Relaxed structures from a DFT study of a Ga dangling bond (backed by three N) near the interface of HfO2 on GaN(0001)

They can include metastable forms and reference structures, such as a clean host or a free molecule. Learned potentials proposed many of the starting structures, and made any amorphous part.

A reaction's end (Ga75H5Hf36N75O74, net moment 1 μB), relaxed in HSE06 under constraints:
265
Lattice="11.4785 0 0 -0.4415 11.47 0 0.3635 -0.1144 23.3649" pbc="T T T"
N 6.726 0.438 0.091
N 8.937 2.62 0.095
N 5.768 3.412 0.091
N 4.885 6.414 0.148
N 10.262 7.886 0.1
N 1.001 10.278 0.115
N 0.588 1.63 0.177
N 2.57 4.004 0.162
N 10.965 4.74 0.181
N 1.851 7.054 0.172
N 7.009 8.65 0.213
N 4.169 9.365 0.221
N 3.662 1.007 0.34
N 8.007 5.655 0.279
N 9.339 10.95 0.327
Ga 4.366 4.599 0.741
Ga 0.561 8.451 0.703
Ga 8.833 9.093 0.714
Ga 8.489 0.863 0.795
Ga 10.722 2.933 0.82
Ga 7.541 3.809 0.787
Ga 1.254 5.293 0.814
Ga 9.832 6.131 0.834
Ga 5.846 10.093 0.843
Ga 2.801 10.621 0.757
Ga 5.39 1.651 0.856
Ga 2.255 2.23 0.917
Ga 3.554 7.636 0.916
Ga 6.636 6.878 0.957
Ga -0.325 11.417 0.973
N 4.445 4.598 2.736
N 0.515 8.415 2.712
N 8.887 9.155 2.722
N 8.471 0.78 2.758
N 5.379 1.56 2.793
N 2.273 2.275 2.845
N 10.678 3.019 2.794
N 7.574 3.835 2.76
N 1.354 5.341 2.779
N 9.775 6.123 2.79
N 3.579 7.644 2.838
N 5.83 9.993 2.798
N 2.735 10.689 2.754
N 6.667 6.876 2.859
N -0.37 11.438 2.874
Ga 6.712 0.292 3.42
Ga 3.614 0.996 3.407
Ga 8.903 2.555 3.406
Ga 5.796 3.353 3.392
Ga 2.695 4.082 3.405
Ga 11.082 4.82 3.412
Ga 8.021 5.607 3.433
Ga 4.89 6.356 3.436
Ga 1.795 7.127 3.405
Ga 10.227 7.916 3.382
Ga 7.137 8.686 3.408
Ga 4.06 9.441 3.404
Ga 0.985 10.161 3.416
Ga 9.316 10.929 3.404
Ga 0.505 1.766 3.461
N 5.805 3.325 5.347
N 6.704 0.254 5.365
N 3.606 1.004 5.357
N 0.5 1.777 5.401
N 8.901 2.545 5.37
N 2.707 4.081 5.365
N 11.091 4.835 5.379
N 8.014 5.61 5.385
N 4.912 6.371 5.38
N 1.813 7.13 5.37
N 10.217 7.903 5.358
N 7.136 8.665 5.369
N 4.05 9.421 5.363
N 0.956 10.174 5.375
N 9.329 10.94 5.364
Ga 11.54 -0.018 5.987
Ga 8.466 0.755 5.998
Ga 5.375 1.527 5.962
Ga 2.279 2.285 5.974
Ga 10.662 3.058 6.024
Ga 7.575 3.821 5.987
Ga 4.476 4.588 5.986
Ga 1.377 5.348 6.004
Ga 9.781 6.123 6.01
Ga 6.679 6.887 6.003
Ga 3.582 7.644 5.997
Ga 0.494 8.398 6.014
Ga 8.894 9.165 6.019
Ga 5.811 9.935 5.993
Ga 2.724 10.689 5.988
N 11.541 -0.004 7.941
N 5.385 1.506 7.901
N 2.281 2.282 7.92
N 7.584 3.813 7.937
N 4.489 4.585 7.929
N 5.803 9.919 7.945
N 2.716 10.684 7.935
N 8.469 0.741 7.952
N 10.674 3.06 7.996
N 1.382 5.345 7.972
N 9.776 6.119 7.979
N 6.673 6.887 7.966
N 3.578 7.637 7.961
N 0.483 8.393 7.979
N 8.891 9.169 7.987
Ga 3.618 1.009 8.519
Ga 5.806 3.288 8.521
Ga 2.731 4.06 8.538
Ga 6.693 0.227 8.563
Ga 0.535 1.764 8.581
Ga 8.893 2.525 8.565
Ga 11.098 4.858 8.628
Ga 7.998 5.606 8.574
Ga 4.904 6.365 8.593
Ga 1.819 7.131 8.603
Ga 10.196 7.894 8.645
Ga 7.12 8.667 8.622
Ga 4.042 9.419 8.586
Ga 0.942 10.193 8.554
Ga 9.355 10.952 8.612
N 3.64 1.008 10.439
N 5.812 3.264 10.444
N 6.705 0.203 10.504
N 8.897 2.506 10.529
N 2.767 4.044 10.473
N 7.971 5.595 10.518
N 4.026 9.42 10.542
N 0.935 10.2 10.488
N 0.566 1.772 10.557
N 11.11 4.866 10.634
N 4.876 6.362 10.562
N 1.793 7.125 10.586
N 10.175 7.9 10.632
N 7.109 8.673 10.591
N 9.379 10.963 10.584
Ga 7.544 3.792 11.042
Ga 8.436 0.707 11.141
Ga 5.396 1.496 11.119
Ga 2.376 2.273 11.108
Ga 10.676 3.04 11.06
Ga 4.527 4.532 11.125
Ga 1.473 5.283 11.131
Ga 0.476 8.457 11.126
Ga 2.706 10.725 11.072
Ga 11.591 -0.01 11.232
Ga 6.661 6.883 11.161
Ga 3.562 7.66 11.189
Ga 8.855 9.199 11.232
Ga 5.763 9.948 11.246
Ga 9.696 6.108 11.282
O 5.372 1.247 12.908
O 10.612 2.794 12.908
O 7.496 3.661 12.901
O 4.806 4.223 12.947
O 2.071 5.269 12.937
O 2.493 11.014 12.856
O 8.28 0.698 13.045
O 2.502 2.362 12.989
O 9.246 6.13 13.043
O 6.406 6.862 13.001
O 0.623 8.626 12.997
O 0.292 0.03 13.119
O 3.382 7.854 13.074
O 8.695 9.575 13.088
O 5.678 9.881 13.099
H 9.505 10.013 13.384
Hf 0.704 1.897 13.949
Hf 8.83 2.495 13.9
Hf 1.523 7.032 13.896
Hf 3.976 0.78 14.142
Hf 6.473 5.064 14.115
H 8.854 8.13 14.063
Hf 5.107 7.977 14.207
Hf 3.352 4.33 14.341
Hf 1.264 10.176 14.358
Hf 6.963 10.949 14.486
O 4.715 6.003 14.635
O 11.42 5.996 14.668
O 8.896 4.142 15.025
Hf 9.411 6.242 14.999
O 6.708 8.97 15.05
O 1.915 0.792 15.137
O 1.475 3.396 15.123
O 3.143 10.422 15.142
O 10.485 1.826 15.331
O 4.012 2.474 15.405
O 2.407 5.904 15.407
O 5.679 0.325 15.501
O 1.443 8.289 15.471
O 7.832 1.776 15.573
O 7.41 6.306 15.612
O 6.004 4.06 15.792
O -0.146 10.175 15.792
O 8.543 10.676 15.847
O 4.259 8.327 16.151
Hf 0.677 4.905 16.282
O 9.706 7.92 16.359
Hf 10.701 0.183 16.68
Hf 6.068 2.172 16.695
Hf 7.809 8.796 16.695
O 9.965 5.266 16.808
Hf 4.259 10.341 16.841
Hf 2.561 2.13 16.938
Hf 9.316 3.132 16.869
Hf 2.959 7.053 17.048
O 2.447 4.238 17.245
Hf 0.017 8.58 17.189
O 6.261 10.104 17.216
O 4.592 5.795 17.345
Hf 6.617 5.445 17.446
O 0.753 6.543 17.461
O 0.866 1.24 17.558
O 7.514 3.45 17.612
O 11.321 3.61 17.58
O 3.565 0.44 17.666
O 2.069 8.836 17.898
O 9.794 1.45 18.012
O 6.853 7.478 17.955
O 4.351 2.712 18.135
O 10.656 10.214 18.179
O 6.151 0.892 18.351
O 8.238 9.519 18.684
Hf 3.738 4.602 18.826
Hf 10.364 5.633 18.798
O 8.403 5.808 18.785
O 4.42 9.911 18.883
O 3.003 6.611 19.122
O 10.582 7.639 19.118
Hf 11.529 2.319 19.194
Hf 6.431 10.531 19.196
O 5.797 4.772 19.256
O 1.981 3.089 19.424
Hf 4.38 1 19.615
O 10.082 3.774 19.641
Hf 2.869 8.91 19.736
Hf 7.899 7.549 19.766
Hf 9.69 10.46 19.943
O 11.459 0.563 20.262
O 8.409 0.149 20.428
O 2.405 10.715 20.381
O 6.466 8.898 20.465
O 5.557 2.433 20.721
O 5.781 0.011 20.769
O 1.411 7.94 20.897
O 3.843 4.665 20.981
O 9.968 5.946 21.045
O 9.086 8.712 20.978
O 1.23 5.204 21.073
O 4.038 7.923 21.108
O 2.903 1.52 21.213
Hf 6.116 4.349 21.157
O 6.85 6.424 21.191
O 11.186 9.864 21.24
O 11.576 2.821 21.32
O 7.925 3.404 21.271
Hf 10.889 7.802 21.283
Hf 7.142 1.323 21.497
Hf 2.035 3.364 21.51
Hf 2.668 6.43 21.466
Hf 1.458 -0.046 21.589
Hf 9.969 3.972 21.672
Hf 5.776 8.016 22.091
H 3.974 1.009 22.691
H 8.255 5.777 22.655
H 9.8 10.839 22.682

A reaction's end (Ga75H5Hf36N75O74, net moment 1 μB), relaxed in r2SCAN under constraints:
265
Lattice="11.4785 0 0 -0.4415 11.47 0 0.3635 -0.1144 23.3649" pbc="T T T"
N 6.722 0.421 0.083
N 8.943 2.603 0.074
N 5.776 3.382 0.075
N 2.563 3.979 0.114
N 10.975 4.729 0.143
N 4.89 6.382 0.121
N 1.838 7.029 0.134
N 10.255 7.873 0.099
N 0.999 10.256 0.108
N 0.572 1.595 0.171
N 7.002 8.636 0.207
N 4.165 9.348 0.21
N 8.009 5.64 0.27
N 9.331 10.929 0.322
N 3.668 0.982 0.356
Ga 4.366 4.572 0.718
Ga 0.559 8.432 0.696
Ga 8.821 9.078 0.714
Ga 8.486 0.848 0.782
Ga 10.729 2.916 0.804
Ga 7.546 3.792 0.776
Ga 1.258 5.269 0.793
Ga 9.835 6.112 0.823
Ga 5.841 10.08 0.837
Ga 2.8 10.598 0.758
Ga 5.392 1.629 0.862
Ga 2.247 2.207 0.891
Ga 6.632 6.861 0.944
Ga 3.55 7.609 0.886
Ga -0.334 11.39 0.977
N 8.469 0.767 2.75
N 4.442 4.58 2.717
N 0.513 8.398 2.704
N 8.883 9.141 2.72
N 5.378 1.546 2.797
N 2.268 2.263 2.827
N 10.677 3.009 2.78
N 7.574 3.822 2.75
N 1.355 5.325 2.76
N 9.776 6.108 2.779
N 6.664 6.861 2.849
N 3.575 7.626 2.816
N 5.825 9.98 2.795
N 2.73 10.673 2.755
N -0.375 11.421 2.876
Ga 6.711 0.279 3.421
Ga 3.608 0.984 3.401
Ga 8.902 2.542 3.401
Ga 5.795 3.341 3.387
Ga 2.693 4.066 3.397
Ga 11.083 4.808 3.406
Ga 8.02 5.595 3.426
Ga 4.885 6.34 3.424
Ga 1.794 7.111 3.397
Ga 10.225 7.902 3.378
Ga 7.132 8.672 3.406
Ga 4.056 9.424 3.399
Ga 0.981 10.145 3.419
Ga 9.309 10.917 3.406
Ga 0.503 1.754 3.454
N 5.802 3.319 5.344
N 6.7 0.247 5.366
N 3.6 0.997 5.354
N 0.497 1.769 5.396
N 8.899 2.537 5.366
N 2.703 4.073 5.359
N 11.089 4.827 5.374
N 8.011 5.603 5.38
N 4.907 6.363 5.372
N 1.809 7.121 5.364
N 10.214 7.894 5.355
N 7.131 8.657 5.367
N 4.045 9.411 5.36
N 0.951 10.164 5.377
N 9.324 10.933 5.365
Ga 11.537 -0.025 5.989
Ga 8.461 0.749 6.002
Ga 5.369 1.521 5.961
Ga 2.274 2.277 5.976
Ga 10.659 3.051 6.025
Ga 7.572 3.814 5.987
Ga 4.472 4.581 5.986
Ga 1.375 5.34 6.006
Ga 9.779 6.115 6.011
Ga 6.674 6.879 6.002
Ga 3.578 7.635 5.997
Ga 0.49 8.389 6.019
Ga 8.89 9.157 6.021
Ga 5.806 9.928 5.994
Ga 2.72 10.682 5.99
N 11.537 -0.005 7.945
N 5.379 1.505 7.902
N 2.277 2.281 7.923
N 7.58 3.812 7.937
N 4.484 4.583 7.93
N 5.797 9.919 7.947
N 2.711 10.684 7.939
N 8.463 0.74 7.956
N 10.671 3.059 7.998
N 1.378 5.343 7.975
N 9.773 6.117 7.982
N 6.667 6.885 7.966
N 3.572 7.635 7.963
N 0.477 8.39 7.985
N 8.887 9.168 7.99
Ga 3.613 1.009 8.529
Ga 5.802 3.286 8.525
Ga 2.726 4.058 8.547
Ga 6.687 0.228 8.571
Ga 0.531 1.764 8.592
Ga 8.891 2.524 8.57
Ga 11.094 4.856 8.636
Ga 7.993 5.605 8.578
Ga 4.898 6.364 8.598
Ga 1.813 7.128 8.612
Ga 7.115 8.668 8.626
Ga 4.036 9.418 8.591
Ga 0.937 10.192 8.564
Ga 9.352 10.952 8.619
Ga 10.19 7.892 8.656
N 5.807 3.267 10.449
N 6.697 0.212 10.513
N 3.635 1.014 10.451
N 8.895 2.511 10.535
N 2.763 4.047 10.484
N 7.965 5.599 10.523
N 4.02 9.424 10.548
N 0.928 10.204 10.501
N 0.563 1.777 10.569
N 11.104 4.871 10.646
N 4.871 6.366 10.567
N 1.786 7.127 10.598
N 10.164 7.901 10.649
N 7.103 8.683 10.595
N 9.375 10.969 10.588
Ga 7.54 3.795 11.048
Ga 8.431 0.713 11.149
Ga 5.389 1.504 11.139
Ga 2.372 2.277 11.13
Ga 10.672 3.044 11.079
Ga 4.524 4.536 11.133
Ga 1.468 5.284 11.147
Ga 0.466 8.461 11.142
Ga 2.701 10.729 11.086
Ga 11.584 -0.003 11.25
Ga 6.657 6.892 11.162
Ga 3.557 7.665 11.197
Ga 8.846 9.209 11.247
Ga 9.687 6.109 11.298
Ga 5.755 9.956 11.255
O 5.356 1.273 12.932
O 10.612 2.819 12.93
O 7.495 3.669 12.906
O 2.486 11.028 12.868
O 8.269 0.72 13.048
O 2.504 2.383 13.015
O 4.818 4.232 12.953
O 2.075 5.268 12.952
O 6.41 6.894 13.002
O 0.603 8.634 13.014
O 0.278 0.049 13.135
O 9.217 6.108 13.061
O 3.37 7.873 13.08
O 8.668 9.621 13.092
O 5.655 9.906 13.106
H 9.487 10.051 13.39
Hf 8.825 2.508 13.915
Hf 1.523 7.04 13.899
Hf 0.704 1.916 13.982
Hf 6.492 5.092 14.109
H 8.905 8.091 14.076
Hf 3.955 0.805 14.17
Hf 5.102 8.003 14.207
Hf 3.37 4.34 14.354
Hf 1.258 10.186 14.371
Hf 6.956 10.98 14.498
O 4.719 6.023 14.631
O 11.423 5.996 14.673
Hf 9.42 6.237 15.02
O 6.709 8.987 15.04
O 1.897 0.786 15.145
O 8.87 4.155 15.053
O 1.493 3.398 15.183
O 3.133 10.43 15.158
O 10.478 1.844 15.353
O 3.997 2.503 15.448
O 2.413 5.913 15.419
O 5.658 0.35 15.511
O 1.458 8.284 15.486
O 7.824 1.763 15.571
O 7.419 6.351 15.618
O 6.026 4.083 15.779
O 11.315 10.158 15.796
O 8.543 10.681 15.84
O 4.27 8.355 16.155
Hf 0.685 4.927 16.307
O 9.703 7.92 16.371
Hf 10.692 0.176 16.676
Hf 6.045 2.194 16.69
Hf 7.802 8.8 16.68
O 9.984 5.252 16.834
Hf 9.329 3.134 16.894
Hf 4.252 10.376 16.853
Hf 2.531 2.189 17.029
Hf 2.962 7.096 17.033
Hf 0.002 8.593 17.211
O 6.261 10.127 17.204
O 2.436 4.328 17.329
O 4.635 5.831 17.319
Hf 6.66 5.458 17.437
O 0.845 1.195 17.541
O 0.727 6.568 17.503
O 7.521 3.455 17.618
O 11.372 3.587 17.584
O 3.567 0.492 17.683
O 2.051 8.874 17.894
O 9.786 1.434 18.032
O 6.857 7.494 17.956
O 4.419 2.795 18.11
O 10.651 10.222 18.2
O 6.135 0.905 18.347
O 8.229 9.544 18.681
Hf 3.813 4.684 18.803
Hf 10.404 5.635 18.832
O 8.433 5.816 18.793
O 4.424 9.879 18.872
O 3.058 6.685 19.096
O 10.504 7.66 19.139
Hf 11.522 2.27 19.182
Hf 6.412 10.554 19.191
O 2.092 2.785 19.324
O 5.852 4.839 19.263
Hf 4.352 1.096 19.617
O 10.074 3.743 19.622
Hf 7.922 7.573 19.741
Hf 2.865 8.933 19.727
Hf 9.665 10.471 19.958
O 11.42 0.567 20.304
O 8.384 0.167 20.438
O 2.365 10.733 20.358
O 6.456 8.916 20.459
O 5.554 2.486 20.695
O 5.737 0.047 20.761
O 1.313 5.143 20.789
O 1.375 7.92 20.866
O 3.877 4.679 20.957
O 9.057 8.738 21.012
O 10.026 5.918 21.062
O 4.018 7.919 21.119
Hf 6.142 4.394 21.168
O 6.889 6.446 21.186
O 11.18 9.867 21.249
O 2.954 1.502 21.307
O 11.646 2.849 21.288
O 7.932 3.422 21.264
Hf 10.863 7.824 21.297
Hf 2.111 3.347 21.437
Hf 2.643 6.433 21.417
Hf 7.112 1.34 21.501
Hf 1.448 -0.046 21.611
Hf 9.982 3.945 21.656
Hf 5.78 8.018 22.071
H 8.268 5.762 22.643
H 3.985 0.974 22.703
H 9.795 10.82 22.674

A reaction's end (Ga75H5Hf36N75O74, net moment 1 μB), relaxed in r2SCAN:
265
Lattice="11.4785 0 0 -0.4415 11.47 0 0.3635 -0.1144 23.3649" pbc="T T T"
N 6.72 0.424 0.062
N 8.948 2.606 0.052
N 5.777 3.386 0.058
N 2.563 3.981 0.1
N 10.976 4.729 0.121
N 4.893 6.384 0.098
N 1.834 7.029 0.13
N 10.254 7.878 0.084
N 1.001 10.256 0.097
N 0.576 1.593 0.15
N 7.005 8.64 0.195
N 4.168 9.349 0.198
N 8.012 5.641 0.253
N 9.33 10.93 0.311
N 3.672 0.98 0.357
Ga 4.37 4.573 0.717
Ga 0.557 8.434 0.704
Ga 8.819 9.082 0.721
Ga 8.484 0.85 0.772
Ga 10.731 2.914 0.798
Ga 7.548 3.791 0.77
Ga 1.256 5.265 0.795
Ga 9.837 6.111 0.817
Ga 5.843 10.083 0.839
Ga 2.802 10.597 0.764
Ga 5.397 1.632 0.86
Ga 2.247 2.202 0.888
Ga 6.634 6.862 0.938
Ga 3.557 7.608 0.885
Ga -0.337 11.393 0.972
N 8.468 0.763 2.74
N 7.575 3.815 2.74
N 4.442 4.575 2.711
N 0.512 8.394 2.701
N 8.882 9.136 2.718
N 5.38 1.542 2.792
N 2.267 2.257 2.821
N 10.677 3.002 2.77
N 1.355 5.318 2.753
N 9.777 6.102 2.77
N 6.664 6.857 2.841
N 3.577 7.621 2.81
N 5.825 9.976 2.791
N 2.729 10.667 2.752
N -0.375 11.416 2.869
Ga 6.712 0.274 3.425
Ga 3.61 0.979 3.404
Ga 8.902 2.535 3.403
Ga 5.797 3.335 3.391
Ga 2.694 4.059 3.399
Ga 11.082 4.799 3.407
Ga 8.019 5.587 3.424
Ga 4.887 6.333 3.427
Ga 1.796 7.104 3.397
Ga 10.223 7.894 3.382
Ga 7.131 8.666 3.412
Ga 4.056 9.418 3.404
Ga 0.98 10.141 3.422
Ga 9.308 10.913 3.408
Ga 0.502 1.749 3.458
N 5.803 3.306 5.348
N 6.7 0.236 5.37
N 3.601 0.986 5.357
N 0.495 1.757 5.399
N 8.898 2.523 5.369
N 2.703 4.06 5.359
N 11.089 4.811 5.372
N 8.01 5.589 5.377
N 4.909 6.351 5.375
N 1.812 7.107 5.362
N 10.213 7.882 5.357
N 7.13 8.646 5.373
N 4.045 9.402 5.363
N 0.951 10.156 5.379
N 9.322 10.922 5.369
Ga 8.459 0.737 6.015
Ga 5.37 1.509 5.972
Ga 2.273 2.265 5.983
Ga 10.656 3.037 6.035
Ga 7.573 3.8 5.996
Ga 4.472 4.568 5.991
Ga 1.373 5.327 6.009
Ga 9.778 6.098 6.008
Ga 6.677 6.865 6.009
Ga 3.579 7.624 6.001
Ga 0.493 8.377 6.016
Ga 8.889 9.146 6.028
Ga 5.805 9.919 6.003
Ga 2.72 10.671 5.998
Ga 11.092 11.434 5.999
N 5.38 1.488 7.918
N 2.272 2.264 7.934
N 4.481 4.565 7.938
N 11.53 -0.021 7.962
N 8.457 0.719 7.978
N 10.663 3.037 8.015
N 7.58 3.792 7.954
N 1.374 5.325 7.983
N 9.771 6.09 7.979
N 6.67 6.868 7.981
N 3.574 7.622 7.97
N 0.483 8.375 7.982
N 8.886 9.15 8.009
N 5.794 9.91 7.961
N 2.709 10.67 7.95
Ga 3.612 0.995 8.538
Ga 5.801 3.271 8.537
Ga 6.683 0.212 8.601
Ga 0.527 1.747 8.604
Ga 8.885 2.499 8.595
Ga 2.722 4.042 8.553
Ga 11.09 4.835 8.649
Ga 7.999 5.585 8.592
Ga 4.896 6.346 8.598
Ga 1.816 7.11 8.613
Ga 10.201 7.859 8.634
Ga 7.104 8.655 8.631
Ga 4.035 9.405 8.604
Ga 0.934 10.174 8.569
Ga 9.347 10.937 8.636
N 3.632 0.998 10.466
N 5.807 3.251 10.467
N 2.759 4.028 10.497
N 7.974 5.575 10.55
N 0.923 10.183 10.512
N 6.688 0.194 10.559
N 0.557 1.751 10.593
N 8.882 2.465 10.577
N 4.872 6.348 10.572
N 1.794 7.105 10.609
N 10.187 7.851 10.626
N 7.091 8.676 10.626
N 4.023 9.412 10.569
N 9.364 10.933 10.644
N 11.095 4.844 10.675
Ga 2.364 2.26 11.134
Ga 10.662 3.017 11.09
Ga 7.54 3.77 11.068
Ga 4.52 4.521 11.133
Ga 6.654 6.869 11.148
Ga 0.474 8.433 11.137
Ga 8.873 9.143 11.144
Ga 2.695 10.712 11.089
Ga 8.415 0.67 11.217
Ga 5.38 1.494 11.161
Ga 1.46 5.266 11.156
Ga 3.561 7.648 11.197
Ga 11.586 -0.027 11.274
Ga 9.692 6.086 11.337
Ga 5.738 9.954 11.319
O 10.573 2.786 12.948
O 7.508 3.652 12.942
O 2.466 11.034 12.872
O 5.335 1.301 12.966
O 2.501 2.362 13.035
O 4.828 4.234 12.963
O 2.092 5.252 12.964
O 6.424 6.915 12.996
O 0.611 8.626 13.017
O 9.194 6.19 13.111
O 3.389 7.866 13.092
O 8.943 9.195 13.125
O 0.257 0.036 13.166
O 8.285 0.583 13.164
O 5.592 9.94 13.19
H 9.464 9.895 13.555
H 8.163 8.956 13.718
Hf 8.805 2.454 13.934
Hf 1.534 7.029 13.885
Hf 0.685 1.927 13.994
Hf 6.471 5.115 14.091
Hf 3.891 0.852 14.159
Hf 5.132 8.049 14.181
Hf 3.374 4.353 14.36
Hf 1.237 10.18 14.354
O 4.724 6.046 14.624
O 11.441 5.972 14.687
Hf 6.859 11.118 14.767
O 6.986 8.959 14.861
Hf 9.443 6.143 15.045
O 8.925 4.087 15.097
O 1.836 0.791 15.173
O 1.483 3.409 15.189
O 3.081 10.462 15.175
O 10.457 1.834 15.383
O 2.426 5.913 15.432
O 3.956 2.55 15.476
O 1.49 8.267 15.481
O 5.52 0.453 15.561
O 7.752 1.687 15.577
O 7.448 6.343 15.613
O 6.04 4.106 15.776
O 11.31 10.116 15.791
O 8.595 10.702 15.857
O 4.341 8.403 16.099
Hf 0.711 4.933 16.337
O 9.702 7.913 16.25
Hf 10.755 0.172 16.679
Hf 5.98 2.255 16.717
Hf 7.848 8.788 16.655
Hf 4.186 10.431 16.85
O 10.019 5.222 16.881
Hf 9.367 3.116 16.95
Hf 3.01 7.15 16.979
O 6.271 10.209 16.989
Hf 2.499 2.226 17.071
Hf 0.015 8.578 17.206
O 4.662 5.862 17.297
O 2.44 4.353 17.369
Hf 6.681 5.467 17.435
O 0.728 6.586 17.521
O 0.865 1.146 17.589
O 7.529 3.46 17.614
O 11.437 3.519 17.556
O 3.545 0.524 17.728
O 6.857 7.531 17.925
O 2.074 8.919 17.851
O 9.804 1.401 18.055
O 4.43 2.841 18.119
O 10.658 10.2 18.2
O 6.111 0.898 18.322
O 8.203 9.584 18.636
Hf 3.829 4.758 18.808
O 8.433 5.852 18.788
O 4.477 9.787 18.797
Hf 10.411 5.666 18.864
O 3.086 6.743 19.041
O 10.482 7.689 19.111
Hf 6.395 10.576 19.122
Hf 11.531 2.255 19.198
O 2.127 2.715 19.315
O 5.867 4.873 19.262
Hf 4.317 1.161 19.639
O 10.071 3.738 19.583
Hf 7.898 7.607 19.73
Hf 2.882 8.928 19.704
Hf 9.66 10.49 19.941
O 11.408 0.573 20.336
O 8.36 0.168 20.405
O 6.449 8.953 20.447
O 2.393 10.728 20.354
O 5.72 0.054 20.71
O 5.551 2.509 20.689
O 1.378 5.134 20.711
O 1.373 7.906 20.834
O 3.903 4.706 20.958
O 10.068 5.916 21.045
O 9.054 8.756 20.984
O 4.016 7.916 21.107
O 7.932 3.427 21.245
Hf 6.149 4.418 21.181
O 6.899 6.473 21.174
O 11.187 9.87 21.227
O 2.96 1.504 21.324
O 11.658 2.881 21.268
Hf 10.862 7.848 21.3
Hf 2.128 3.359 21.442
Hf 2.646 6.449 21.438
Hf 7.098 1.335 21.482
Hf 1.466 -0.06 21.618
Hf 9.977 3.937 21.649
Hf 5.784 8.044 22.069
H 8.271 5.771 22.628
H 3.992 0.967 22.704
H 9.793 10.82 22.664
